First-principles data

Within r2SCAN, Ti3TaN (C2/m) is found to have a magnitude of the N quadrupole coupling constant of 0.144 MHz and a highest N NQR frequency of 0.137 MHz.
EuB4O7 (No. 31) was studied in r2SCAN, where its electron effective mass m* equals 1.50 m_0.
Within r2SCAN, CaTe2O5 (No. 14) is found to have an elastic constant C11 of 80.2 GPa, an elastic constant C12 of 5.8 GPa, an elastic constant C13 of 31.1 GPa, an elastic constant C22 of 58.7 GPa, an elastic constant C23 of 11.7 GPa and an elastic constant C33 of 65.0 GPa.
Within r2SCAN, Sb-121 Moessbauer spectrometry of Sc4TiSb5 (No. 139) is found to have a ⟨δ⟩ relative to InSb of 1.27 mm/s.